Computed values

Task: estimate the DFT-HSE06 result for cubic W6AlGe in Pm-3.
Answer: lowest zone-center optical phonon frequency (negative if imaginary) 114.7 1/cm

Task: estimate the DFT-r2SCAN result for trigonal Be3Hg2ZnS6 in P3m1.
Answer: lowest zone-center optical phonon frequency (negative if imaginary) 11.26 1/cm

Q: What does r2SCAN+D3(BJ)-ATM give for trigonal NaLiGeF6 in P312?
A: The lowest zone-center optical phonon frequency (negative if imaginary) is 123.8 1/cm, the average ε∞ is 1.925, the mean long-wavelength refractive index is 1.387 and the optical anisotropy Δn (ne − no) is -0.022.

Task: estimate the r2SCAN+D3(BJ) result for monoclinic ordered HfS0.5Se0.5Te in Pm.
Answer: lowest zone-center optical phonon frequency (negative if imaginary) 64.45 1/cm

Task: estimate the DFT-PBEsol result for tetragonal ordered TiSi0.5Sn0.5 in I-4m2 (on the lattice of Ti2AlSn).
Answer: lowest zone-center optical phonon frequency (negative if imaginary) 121.4 1/cm, ab-plane electron-phonon resistivity at 300 K 50.86 μΩ-cm, phonon resistivity ρph parallel to c at T = 300 K 40.04 μΩ-cm, λep 0.549 and electron MFP at 300 K 3.131 nm

Q: What does r2SCAN+D3(BJ) give for trigonal TiMoS3Se in P3m1 (+2.25% uniaxial strain along [11-20], other dimensions held)?
A: The lowest zone-center optical phonon frequency (negative if imaginary) is 27.99 1/cm.

Task: estimate the DFT-r2SCAN result for monoclinic Sr3CoO6 in C2/m.
Answer: lowest zone-center optical phonon frequency (negative if imaginary) 69.71 1/cm

Q: What does DFT-HSE06 give for CdZnS2 in Pmn21 (on the lattice of HgZnS2)?
A: The lowest zone-center optical phonon frequency (negative if imaginary) is 52.87 1/cm.

Task: estimate the DFT-PBEsol result for SiC in Pmm2.
Answer: lowest zone-center optical phonon frequency (negative if imaginary) 216.5 1/cm, average lattice thermal conductivity at 300 K 157.2 W m⁻¹ K⁻¹ and orientation-averaged phonon thermal conductivity at 300 K for isotopically pure material 167.9 W m⁻¹ K⁻¹
As measured, SiC (α, P63mc) has a thermal conductivity of 490 W/(m K) (300 K).

Q: What does DFT-PBEsol give for trigonal Al3As2Sb in P3m1 (+1% biaxial strain in the (0001) plane)?
A: The lowest zone-center optical phonon frequency (negative if imaginary) is 51.13 1/cm, the average lattice thermal conductivity at 300 K is 33.20 W m⁻¹ K⁻¹, the lattice thermal conductivity perpendicular to the c axis at 300 K is 37.79 W m⁻¹ K⁻¹, the lattice thermal conductivity in the c direction at 300 K is 24.02 W m⁻¹ K⁻¹ and the orientation-averaged phonon thermal conductivity at 300 K for isotopically pure material is 33.57 W m⁻¹ K⁻¹.

Q: What does DFT-PBEsol give for tetragonal La3Ga2 in I4/mmm?
A: The lowest zone-center optical phonon frequency (negative if imaginary) is 46.27 1/cm.

Task: estimate the DFT-PBEsol result for tetragonal La2Mn2O3Se2 in I4/mmm.
Answer: lowest zone-center optical phonon frequency (negative if imaginary) 50.13 1/cm

Task: estimate the PET-MAD-S 1.6 (machine-learned potential) result for cubic ScAgCuIn in F-43m.
Answer: lowest zone-center optical phonon frequency (negative if imaginary) 100.7 1/cm

Task: estimate the DFT-PBEsol result for orthorhombic ordered Sr0.5Ca0.5Rh2Sn2 in Cmmm (-1.5% uniaxial strain along [001]).
Answer: lowest zone-center optical phonon frequency (negative if imaginary) 47.61 1/cm

Q: What does DFT-r2SCAN give for δ-Al3Ni2 in P-3m1?
A: The lowest zone-center optical phonon frequency (negative if imaginary) is 208.1 1/cm.

Task: estimate the EAM (force field) result for monoclinic Ti2Pt3 in C2/m.
Answer: lowest zone-center optical phonon frequency (negative if imaginary) 92.86 1/cm

Task: estimate the DFT-PBEsol result for orthorhombic W2Co3Al in Cmmm (-3.6% biaxial strain in the (001) plane).
Answer: lowest zone-center optical phonon frequency (negative if imaginary) 58.97 1/cm

Task: estimate the MACE-MPA-0 (machine-learned potential) result for orthorhombic MoCo5 in Cmmm.
Answer: lowest zone-center optical phonon frequency (negative if imaginary) 126.8 1/cm

Task: estimate the HISS result for tetragonal TiNi5P in P4/mmm.
Answer: lowest zone-center optical phonon frequency (negative if imaginary) 156.5 1/cm

Task: estimate the DFT-HSE06 result for Ni2Au in I4/mmm (remark: doubtful: it relaxed to a cell whose proportions differ from the given one's by over 8%).
Answer: lowest zone-center optical phonon frequency (negative if imaginary) 137.7 1/cm

Q: What does GFN1-xTB (tight binding) give for tetragonal VTi3C2N2 in P4/mmm?
A: The lowest zone-center optical phonon frequency (negative if imaginary) is 187.1 1/cm.

Q: What does SevenNet-0+D3(BJ) (machine-learned potential) give for trigonal In2Bi2Se5 in P-3m1 (-1.5% biaxial strain in the (0001) plane)?
A: The lowest zone-center optical phonon frequency (negative if imaginary) is 22.87 1/cm.

Task: estimate the DFT-r2SCAN result for trigonal Ca2MnO3 in P-3m1.
Answer: lowest zone-center optical phonon frequency (negative if imaginary) 106.5 1/cm

Q: What does SevenNet-l3i5 (machine-learned potential) give for tetragonal SrRhFeB2 in I-4m2?
A: The lowest zone-center optical phonon frequency (negative if imaginary) is 74.05 1/cm.